[hybrid DFT (HSE06)] N on O's site near the interface of amorphous HfO2 on amorphous InGaZn4O7, 5.5 Å into the amorphous HfO2 from interface 2, at a site bonded to 4 Hf (remark: one site in one model; a metastable level; this method missed its lab check): vertical level above valence band of amorphous InGaZn4O7 (charge 0 to -1) = 2.98 eV, relaxation energy after the vertical transition (charge 0 to -1) = 1.40 eV, vertical level above valence band of amorphous InGaZn4O7 (charge -1 to 0) = 0.39 eV, relaxation energy after the vertical transition (charge -1 to 0) = 1.19 eV, mass-weighted displacement ΔQ between the charge states (0/-1) = 5.8 amu^½ Å